First-principles data

the Nb-Ag compound Nb26Ag (Im-3m) (no spin) was studied in DFT (r2SCAN), where its formation energy equals 0.0 eV per atom.

the Hf-Rh compound Hf5Rh3 (P4/mmm) was studied in DFT (r2SCAN), where its formation energy equals -0.7 eV per atom.

Within DFT (r2SCAN), the Pt-Cu compound Pt3Cu4 (R-3) is found to have a formation energy of -0.1 eV per atom.

Y4Fe3Al16 (P4/mmm) was studied in DFT (r2SCAN), where its formation energy equals -0.4 eV per atom.

Within r²SCAN+D4, PtSeS (P3m1) is found to have a formation energy of -0.4 eV per atom.

Within DFT (r2SCAN), TaVC (tantalum vanadium carbide) (P21/m) is found to have a formation energy of -0.6 eV per atom.

Within r²SCAN+rVV10, bcc Cr (no spin) is found to have a formation energy of 0.2 eV per atom.

Ta2NbSe2S4 (Cm) was studied in r²SCAN+D4, where its formation energy equals -1.1 eV per atom.